compound, symmetry, system, functional, work function [eV]
LuPb₃ (331), Pm3̄m, -, r2SCAN meta-GGA, 3.72
AlB2-type YB2, P6/mmm, (11-21) surface, r2SCAN meta-GGA, 2.49
CoMn₄N₅ (112), I4/m, -, r2SCAN meta-GGA, 4.54
TiMo₂C₂ (101̄2), P3̄m1, -, r2SCAN meta-GGA, 4.18
ScTe₄ (210), P4/mcc, -, r2SCAN+rVV10, 4.87
Ta₂W₃Si₁₀ (151̄), C2/m, -, r2SCAN meta-GGA, 5.00
RhCuSi (013), Pnma, -, r2SCAN meta-GGA, 4.99
AcMg₂Bi₂ (011̄2), P3̄m1, -, r2SCAN+rVV10, 3.56
Ta2VMn3, P-3m1, "(10-14) surface, no spin", r2SCAN meta-GGA, 3.84
LiNiPtSb, P4/nmm, "(112) surface, no spin", GGA-PBEsol, 4.23
Cr9C7N2, Immm, (332) surface, r2SCAN meta-GGA, 4.35
Ti₂Mo₂C₃ (311̄), C2/m, -, r2SCAN meta-GGA, 4.00